First-principles data

bismuth gallium oxide BiGaO<sub>3</sub> [#144], (01-11) facet
functional: r²SCAN
surface energy per unit area: 0.95 J m⁻²

niobium arsenide Nb<sub>5</sub>As<sub>4</sub> [#87], (210) facet
functional: GGA-PBEsol
surface energy per unit area: 1.35 J m⁻²

niobium nitride Nb<sub>2</sub>N<sub>3</sub> [#62], (100) facet
functional: r²SCAN
surface energy per unit area: 1.54 J m⁻²

AsSeS (51-1) [#12]
functional: r2SCAN+rVV10
surface energy per unit area: 0.25 J m⁻²

vanadium oxide V<sub>3</sub>O<sub>4</sub> [#13], (010) facet
functional: r²SCAN
surface energy per unit area: 1.44 J m⁻²

RbK2I2 [#129], (001) facet
functional: r2SCAN+rVV10
surface energy per unit area: 0.09 J m⁻²

titanium chromium germanide TiCrGe [#189], (10-11) facet
functional: GGA-PBEsol
surface energy per unit area: 2.33 J m⁻²

ZrTi3CrMn3Fe4 [Pm], (101) surface
functional: r²SCAN
surface energy per unit area: 2.52 J m⁻²

GaSbPo<sub>2</sub> (11-23) [#166]
functional: r2SCAN+D4
surface energy per unit area: 0.39 J m⁻²

Co6Al19 [C2/m], (001) surface, no spin
functional: r²SCAN
surface energy per unit area: 1.49 J m⁻²

Hf<sub>2</sub>Nb<sub>2</sub>Mn<sub>6</sub>GaAl (11-23) [#160]
functional: r²SCAN
surface energy per unit area: 2.25 J m⁻²

rhodium monoboride (RhB) [#109], (116) facet
functional: r²SCAN
surface energy per unit area: 1.63 J m⁻²

CaPm2TlN [#123], (101) facet
functional: r2SCAN+rVV10
surface energy per unit area: 1.30 J m⁻²

CoPd5Sb3 [Amm2], (010) surface, no spin
functional: r²SCAN
surface energy per unit area: 0.95 J m⁻²

orthorhombic NiGe [Pnma], (101) surface, no spin
functional: r²SCAN
surface energy per unit area: 1.50 J m⁻²

actinium magnesium silver arsenide Ac<sub>3</sub>MgAgAs<sub>4</sub> [#160], (0001) facet
functional: r2SCAN+rVV10
remark: may be polar
surface energy per unit area: 0.92 J m⁻²

beta-silicon carbide (110)
functional: r2SCAN+rVV10
surface energy per unit area: 3.42 J m⁻²
experimental value: SiC (hexagonal, P63mc): mean surface energy 3 J/m²

lithium iron nitride LiFe<sub>4</sub>N<sub>4</sub> [#11], (011) facet
functional: r²SCAN
surface energy per unit area: 1.11 J m⁻²

tantalum rhenium carbide TaRe<sub>2</sub>C<sub>2</sub> [#166], (01-12) facet
functional: r²SCAN
surface energy per unit area: 3.16 J m⁻²

Fe3RhAl4 [I4/mmm], (112) surface
functional: r²SCAN
surface energy per unit area: 2.09 J m⁻²

rubidium barium niobium telluride RbBa<sub>5</sub>Nb<sub>2</sub>Te<sub>10</sub> [#97], (211) facet
functional: r²SCAN
surface energy per unit area: 0.30 J m⁻²

Ti<sub>2</sub>ON<sub>2</sub> (010) [#45]
functional: r²SCAN
surface energy per unit area: 1.74 J m⁻²

K<sub>2</sub>AgMg<sub>4</sub>Ga<sub>4</sub>NOF<sub>24</sub> (101) [#6]
functional: r²SCAN
surface energy per unit area: 0.46 J m⁻²

vanadium osmium iridium boride V<sub>9</sub>Os<sub>3</sub>Ir<sub>2</sub>B<sub>22</sub> [#187], (10-19) facet
functional: r²SCAN
surface energy per unit area: 2.63 J m⁻²

zinc blende vanadium nitride (110)
functional: r²SCAN
surface energy per unit area: 1.67 J m⁻²

vanadium tin carbide V<sub>3</sub>SnC [#221], (100) facet
functional: r²SCAN
surface energy per unit area: 1.78 J m⁻²

zirconium rhenium silicide ZrReSi [#189], (10-10) facet
functional: r²SCAN
surface energy per unit area: 2.90 J m⁻²

yttrium rhodium antimonide Y<sub>3</sub>Rh<sub>2</sub>Sb<sub>3</sub> [#11], (101) facet
functional: r²SCAN
surface energy per unit area: 0.90 J m⁻²

intermetallic Mn<sub>2</sub>HfAl (111) [#225]
functional: r²SCAN
surface energy per unit area: 1.97 J m⁻²

tetragonal LiYO<sub>2</sub> (100)
functional: r²SCAN
surface energy per unit area: 0.95 J m⁻²

nickel nitride Ni<sub>5</sub>N [#87], (100) facet, without spin polarization
functional: r²SCAN
surface energy per unit area: 2.00 J m⁻²

cotunnite strontium fluoride (100)
functional: r²SCAN
surface energy per unit area: 0.64 J m⁻²
experimental value: SrF2 (fluorite, Fm-3m): surface energy 0.356 J/m² (controlled cleavage)